Calculated properties

Crystal, Functional, Work of separation (WoS) [J m⁻²], Shortest nearest-neighbour distance across the interface [angstrom], Interfacial contact potential [eV]
orthorhombic AuSn₄(010) deposited on β-Mo₂N(001), r²SCAN+rVV10, 1.91, 2.46, 0.70